HSE06 hybrid DFT predicts that rhombohedral Rb4PtAs2 (R-3m) (at 6 GPa) has a cell volume per atom of 32 Å³ per atom. r2SCAN meta-GGA gives hexagonal BeSe2 (P6_3/mmc) (at 2 GPa) a cell volume per atom of 19 Å³ per atom. DFT (PBEsol) predicts that tetragonal Hg2SeTe (P-4m2) (P-4m2 order with 67% unlike pairs) has a cell volume per atom of 32 Å³ per atom. DFT-LDA predicts that hexagonal Zn3S2Se (P6_3mc) (at 2 GPa) has a cell volume per atom of 20 Å³ per atom.